Computed values

Calculations on an IrCoSi₂(100) slab [P2₁] (slab thickness = 4.6 Å) with PBEsol yield a γ_surf of 1.8 J/m².
With PBE, we obtain for zinc-blende cadmium(II) selenide [F4̄3m] a compression modulus of 45 GPa. As measured, CdSe (P63mc) has a bulk modulus of 55 GPa.